Simulation summary

## Si₂H₆* → 2 SiH₃* on O-precovered Mo(110) (10.7 O/nm²), 1.12 nm² cell
harmonic transition-state theory on optB88-vdW//rev-vdW-DF2 results
remark: the same calculation in rev-vdW-DF2 missed its lab check on clean surfaces' barriers; the layer rearranges into a higher form than its reference, and a lower one may exist; an adsorbed state may be short-lived; the layer has a lower arrangement that the search missed
log10 of the reverse rate constant in s⁻¹ at 300 °C, per site at unit coverages: -4.1

## MoO₂Br₂* + Si* → MoO₂Br* + SiBr* on Si-terminated tetragonal MoSi₂(112)
harmonic transition-state theory on RPBE//rev-vdW-DF2 results
remark: the surface itself rearranges
log10 of the reverse rate constant in s⁻¹ at 300 °C, per site at unit coverages: -3.6

## the reaction CH3CH* → CH3C* + H* on W(110)
harmonic transition-state theory on optB88-vdW//rev-vdW-DF2 results
remark: the same calculation in rev-vdW-DF2 missed its lab check on barriers
log10 of the reverse rate constant in s⁻¹ at 300 °C, per site at unit coverages: 3.1

## CH₂OH(ads) → HCHO(ads) + H(ads) on Si-terminated TaSi₂(101̄2)
harmonic transition-state theory on RPBE//rev-vdW-DF2 results
remark: the surface itself rearranges
log10 of the reverse rate constant in s⁻¹ at 300 °C, per site at unit coverages: 2.6

## the reaction AlH(CH3)2Cl* + Rh(PF3)2* → Al(CH3)2Cl* + RhH(PF3)2* on Al/Rh-terminated RhAl(110)
harmonic transition-state theory on RPBE//rev-vdW-DF2 results
remark: the barrier may be far too high, as the path may not begin at the reactant's lowest pose; only an estimate, as no saddle converged
log10 of the reverse rate constant in s⁻¹ at 300 °C, per site at unit coverages: -1.9

## surface reaction Si₂H₆* → SiH₃SiH₂* + H* on the silicon-terminated (111) face of C54-phase TiSi₂ at an initial CH₃CH(CH₃)O coverage of 4.4 per nm², 1.36 nm² cell
harmonic transition-state theory on RPBE//rev-vdW-DF2 results
remark: the surface itself rearranges; the layer rearranges into a higher form than its reference, and a lower one may exist; an adsorbed state may be short-lived; the layer has a lower arrangement that the search missed; counts from the reactant's rearranged layer; the top may be too high, as its layer is in a higher form than the reactant's; the search may have missed a lower arrangement of the layer; the barrier may be far too high, as the top wasn't joined to the reactant; no saddle, as the path falls straight to the products; further bonds break past the saddle
log10 of the reverse rate constant in s⁻¹ at 300 °C, per site at unit coverages: 10.0

## reaction Si3H8* → SiH3SiHSiH3* + H* on Si-terminated CoSi2(111) precovered with 6.3 CH2CHCH2 per nm², 1.12 nm² cell
harmonic transition-state theory on r²SCAN+rVV10//rev-vdW-DF2 results
remark: the same calculation in rev-vdW-DF2 missed its lab check on clean surfaces' barriers; the surface itself rearranges; an adsorbed state may be short-lived; the search may have missed a lower arrangement of the layer; the barrier may be too low, as DFT didn't follow the whole path
log10 of the reverse rate constant in s⁻¹ at 300 °C, per site at unit coverages: -0.6

## reaction RuCl₄* + H* → RuCl₃* + HCl* on Al-terminated RuAl(100)
harmonic transition-state theory on r²SCAN+rVV10//rev-vdW-DF2 results
remark: the same calculation in rev-vdW-DF2 missed its lab check on barriers; a bond is so stretched that an adsorbate may be little more than its pieces; only an estimate, as no saddle converged
log10 of the reverse rate constant in s⁻¹ at 300 °C, per site at unit coverages: 3.6